Within PET-OMat-S (machine-learned potential), hcp Zr (under uniaxial strain of +1% in the [112̄0] direction) is found to have a strain energy of 0.440 meV per atom and a uniaxial stress (tension positive) of 0.711 GPa.
Within PET-OMat-S (machine-learned potential), BaSr₂Ti₃O₉ (barium strontium titanium oxide) (space group P4/mmm, no. 123) (ε_biax = +1.6% in the (001) plane, all other strains zero) is found to have a strain energy of 7.559 meV per atom and a mean biaxial stress (tension positive) of 5.772 GPa.
Within PET-OMat-S (machine-learned potential), CuGaS₂ (copper gallium sulfide) (space group P3m1, no. 156) (ε_biax = -3% in the (0001) plane, all other strains zero) is found to have a strain energy of 19.10 meV per atom and a mean biaxial stress (tension positive) of -5.624 GPa.
Within MACE-MPA-0 (machine-learned potential), AgInI₂ (silver indium iodide) (space group I4/mcm, no. 140) (under biaxial strain of +1% in the (110) plane) is found to have a strain energy of 0.701 meV per atom and a mean biaxial stress (tension positive) of 0.312 GPa.
4H-SiC (space group P6₃mc, no. 186) (+2.4% shear, axes [112̄0] and [11̄00]) was studied in SevenNet-0+D3(BJ) (machine-learned potential), where its strain energy equals 2.234 meV per atom and its shearing stress (τ) equals 2.907 GPa.
K4SbTaO6 (space group P3) (-3% uniaxial strain along [0001]) was studied in SevenNet-l3i5+D3(BJ) (machine-learned potential), where its strain energy equals 6.199 meV per atom and its uniaxial stress (tension positive) equals -4.040 GPa.
CdK₂Se₂O₆ (space group R3̄m, no. 166) (under biaxial strain of -1% in the (0001) plane) was studied in PET-OMat-S (machine-learned potential), where its strain energy equals 1.237 meV per atom and its mean biaxial stress (tension positive) equals -1.171 GPa.
NaNbO3 (space group Amm2) (-3% uniaxial strain along [010], other dimensions held) was studied in PET-OMat-S (machine-learned potential), where its strain energy equals 8.090 meV per atom and its uniaxial stress (tension positive) equals -6.857 GPa.